First-principles data

Within HSE, InGeSe3 (P-31m) is found to have a p-type Fermi surface complexity factor calculated with the HSE06 hybrid functional of 6.8, a minimum effective mass of holes over all directions at the HSE06 level of 0.40 mₑ, a mh* in the heaviest direction (HSE06) of 1.95 mₑ, a smallest HSE06 direct gap between the top two valence bands near the band edge of 0.13 eV, an assured hole complexity factor calculated with the HSE06 hybrid functional of 6.8 and an assured m*_DOS,h (HSE06) of 3.04 mₑ.

AlCdCuS3 (Cm) was studied in HSE, where its p-type Fermi surface complexity factor calculated with the HSE06 hybrid functional equals 6.5, its minimum effective mass of holes over all directions at the HSE06 level equals 0.33 mₑ, its mh* in the heaviest direction (HSE06) equals 32.63 mₑ, its smallest HSE06 direct gap between the top two valence bands near the band edge equals 0.36 eV, its assured hole complexity factor calculated with the HSE06 hybrid functional equals 4.3 and its assured m*_DOS,h (HSE06) equals 1.99 mₑ.